Computed values

tetragonal cobalt niobium germanide (Co2NbGe2) (I4/mmm, No. 139)
functional: r2SCAN meta-GGA
DOS near E_F (about ±0.4 eV): 0.632 states/eV per atom
arithmetic mean of the Voigt and Reuss shear moduli: 80.82 GPa
Young's modulus E in the Hill approximation: 212.9 GPa
polycrystalline Poisson's ratio ν (Hill average): 0.317
isotropic aggregate V_P: 5.913 km s⁻¹
aggregate shear-wave velocity V_S: 3.059 km s⁻¹

trigonal rubidium sodium mercury fluoride (RbNaHgF6) (P312, No. 149), neutral F-site vacancy, cell size N_atoms = 27
functional: r²SCAN+D4
remark: doubtful: the average over energy may be far from the value at the Fermi level itself, and can even change the other way
DOS near E_F (about ±0.4 eV): 0.509 states/eV per atom